First-principles data

| Compound | Space group | Theory | Result |
|---|---|---|---|
| Al2Ta4O13 | C2/m | PBE | net magnetization 0.00 μB per atom |
| RbAgO | I4/mmm | r2SCAN+rVV10 | ρ 4.89 g cm⁻³; cohesion energy 3.14 eV per atom |
| ordered Ba0.5Sr0.5I2 | P4/mmm | HSE06 | calculated Eg 3.96 eV |
| Ta2NbNi3B3 | Amm2 | PBE | ρ 11.01 g cm⁻³; E_hull (compound itself excluded from the hull) 59 meV atom⁻¹; cohesion energy 6.81 eV per atom; density of states at the Fermi level 0.33 per eV per atom |